GaN (P63mc) with Sb on 1.39% of the N sites (6.1×10²⁰ cm⁻³), periodic array of neutral dopants, at the undoped r2SCAN lattice, no spin-orbit coupling; LAK on r²SCAN geometries (remark: not checked against measurements); computed Sb p gap-level centroid, E − E_VBM 0.76 eV; computed Sb p gap-state band bottom, measured from the valence-band maximum 0.66 eV; computed E_top(Sb p gap level) − E_VBM 0.87 eV; filling fraction of the gap level with Sb p character 100 %; Sb-atom weight of the Sb p gap level 37 %